Computed values

| Compound | Case | Functional | Remark | Lowest formation energy plus long-range migration barrier (charge +1) [eV] |
|---|---|---|---|---|
| H interstitial in amorphous In-Ga-Zn-O (In:Ga:Zn = 2:1:3) | averaged over samples, E$_{F}$ at the CBM, relative to ½H$_{2}$ | HSE | a learned potential made the glass; the activation energy is too high, to judge by measurements | 0.07 |
| H interstitial in amorphous In-Ga-Zn-O (In:Ga:Zn = 2:1:2) | 161-atom supercell, sample 6, E$_{F}$ at the CBM, referenced to ½H$_{2}$ | HSE | a learned potential made the glass; the activation energy is too high, to judge by measurements | 0.15 |
| interstitial H in amorphous In-Ti oxide (In:Ti = 5:1) | 155-atom sample no. 1, Fermi level at the conduction band minimum, against ½H2 | DD-PBE0 | a learned potential made the glass; the activation energy is too high, to judge by measurements on In-Ga-Zn oxides; the highest saddle's energy is only estimated | 0.46 |
| H interstitial in amorphous In-Ga-Zn-O (In:Ga:Zn = 1:2:1) | 171-atom supercell, sample 3, E$_{F}$ at the CBM, referenced to ½H$_{2}$ | HSE06 (relaxed in HSE06) | a learned potential made the glass; the activation energy is too high, to judge by measurements | 0.51 |
| hydrogen interstitial (H_i) in amorphous In-Ga oxide with In:Ga = 1:2 | 180-atom supercell, sample 1, E$_{F}$ at the CBM, referenced to ½H$_{2}$ | HSE06 (relaxed in HSE06) | a learned potential made the glass; the activation energy is too high, to judge by measurements | 0.55 |
| interstitial H in amorphous In-Ga-Zn oxide (In:Ga:Zn = 4:2:3) | 168-atom sample no. 3, Fermi level at the conduction band minimum, against ½H2 | r²SCAN | a learned potential made the glass; the activation energy is too high, to judge by measurements; corrected for the glass's own relaxation | -0.15 |
| interstitial H in amorphous In-Hf-Zn oxide (In:Hf:Zn = 3:1:2) | 145-atom sample no. 5, Fermi level at the conduction band minimum, against ½H2 | HISS | a learned potential made the glass; the activation energy is too high, to judge by measurements on In-Ga-Zn oxides | 0.84 |
| hydrogen interstitial (H_i) in amorphous In-Ge oxide with In:Ge = 5:1 | 155-atom supercell, sample 2, E$_{F}$ at the CBM, referenced to ½H$_{2}$ | HSE | a learned potential made the glass; the activation energy is too high, to judge by measurements on In-Ga-Zn oxides; corrected for the glass's own relaxation | -0.42 |